Task: estimate the SevenNet-l3i5 (machine-learned potential) result for Ru_Mn^{×} (site 2 of 4) in NbMn8Ru3 (space group #156) (36-atom supercell, referenced to the pure elements).
Answer: ΔE_f 0.55 eV

Task: estimate the MS2 result for Cu2Pd4AuSn (space group #38).
Answer: average DOS within approximately ±0.4 eV of the Fermi level 0.368 states/eV per atom

Q: What does r2SCAN+rVV10 give for the WIrCo2 (010) surface (space group #63) (8.9 Å thick film)?
A: The magnetization M is 0.60 μ_B/atom.

Task: estimate the r2SCAN meta-GGA result for the MgNiIn (010) surface (space group #62) (8.6 Å thick film).
Answer: mean distance to the closest neighbouring atom 2.555 Å, extent of the slab's atomic coordinates along the surface normal 6.693 Å and minimum interatomic distance 2.513 Å

Task: estimate the GFN1-xTB (tight binding) result for W2TiMoS8 (space group #25).
Answer: average DOS within approximately ±0.4 eV of the Fermi level 0.375 states/eV per atom

Q: What does MACE-MPA-0 (machine-learned potential) give for Nb2S3 (space group #12)?
A: The volume is 18.1 Å³ per atom.

Task: estimate the r2SCAN meta-GGA result for Ti_Sc (site 3 of 3) in Sc3InN4 (space group #65) (site fraction 1/12).
Answer: a 6.389 Å, b-axis lattice constant 12.80 Å, c lattice constant 4.526 Å, ⟨d⟩ from the doped site to its 6 NNs 2.185 Å and change in average atomic volume -1.207 %

Q: What does HSE06 hybrid DFT give for Be_As^{×} in BeGePAs (space group #24) (64-atom simulation cell)?
A: The calculated largest energy gap near the Fermi level is 0.446 eV, the calculated E_gap (HOMO-LUMO) is 0.446 eV, the net spin magnetic moment per cell is 1 μ_B and the highest spin magnetic moment among all atomic sites is 0.176 μ_B.

Task: estimate the optB88-vdW result for Zn_Ga in LaPd4Ga (space group #65) (site fraction 1/6).
Answer: average DOS within approximately ±0.4 eV of the Fermi level 0.346 states/eV per atom

Task: estimate the HSE06 hybrid DFT result for the (010) surface of Sc2MnNiO6 (space group P21/c) (8.0 Å film) (remark: not the ground state).
Answer: mean distance to the closest neighbouring atom 1.903 Å, extent of the slab's atomic coordinates along the surface normal 7.048 Å and minimum interatomic distance 1.766 Å

Q: What does rMS-RPBEl give for Sn_As in Ga4P2AsSb (space group #6) (site fraction 1/4) (remark: doubtful: it includes the strain energy of another functional's geometry)?
A: The substitution energy is 1.31 eV.

Task: estimate the HSE06 hybrid DFT result for Ga_Sb^{×} (site 3 of 5) in In3GaAlSb5 (space group #44) (30-atom simulation cell).
Answer: calculated largest energy gap near the Fermi level 0.318 eV and calculated E_gap (HOMO-LUMO) 0.000 eV

Q: What does HSEsol give for the In2Al3P5 (100) surface (space group #5) (13.3 Å thick film)?
A: The calculated minimum direct band gap is 1.853 eV.

Q: What does MACE-MPA-0 (machine-learned potential) give for U3Pd2PtIn3 (space group #174)?
A: The incompressibility is 103 GPa.

Task: estimate the HISS result for the Ta3O7F (010) surface (space group #65) (10.7 Å thick film).
Answer: E_vac − E_CBM 2.56 eV

Task: estimate the r2SCAN meta-GGA result for Sr2Ag4BiSb3 (space group P-4m2).
Answer: average DOS within approximately ±0.4 eV of the Fermi level 0.248 states/eV per atom

Task: estimate the HSE06 hybrid DFT result for the Co4PtNi8 (001) surface (space group #12) (10.2 Å thick film).
Answer: calculated energy gap 0.00 eV

Q: What does r2SCAN+D3(BJ) give for V_Te^{×} (site 1 of 3) in ZrTaSeTe3 (space group #156) (24-atom supercell, referenced to the pure elements)?
A: The ΔE_f is 1.79 eV.

Task: estimate the r2SCAN meta-GGA result for the WTiSiC3 (11-20) surface (space group #156) (7.9 Å thick film).
Answer: mean distance to the closest neighbouring atom 1.912 Å, extent of the slab's atomic coordinates along the surface normal 6.596 Å and minimum interatomic distance 1.774 Å

Q: What does r2SCAN meta-GGA give for the HfNbCN (11-20) surface (space group #156) (4.7 Å thick film)?
A: The average DOS within approximately ±0.2 eV of the Fermi level is 0.691 states/eV per atom.

Q: What does PET-OMat-S (machine-learned potential) give for Hf2ZrCoCu2Al3 (space group #38)?
A: The minimum optical phonon frequency ω_min at the Γ point (imaginary modes negative) is 100.9 1/cm.

Task: estimate the HSE06 hybrid DFT result for the In2B2PAs3 (010) surface (space group #8) (9.3 Å thick film) (remark: doubtful: it includes the strain energy of another functional's geometry).
Answer: surface formation energy 0.24 J/m^2

Task: estimate the r2SCAN meta-GGA result for O_C in Ge2Si5C (space group #38) (site fraction 1/4).
Answer: average DOS within approximately ±0.4 eV of the Fermi level 0.149 states/eV per atom

Task: estimate the r2SCAN meta-GGA result for v_N^{×} (5-fold site) in Ca2VN3 (space group #36) (36-atom simulation cell).
Answer: mean radial shift ⟨Δr⟩ of the defect's first neighbours (negative if inward) 0.109 Å and maximum host-atom displacement Δr_max 0.127 Å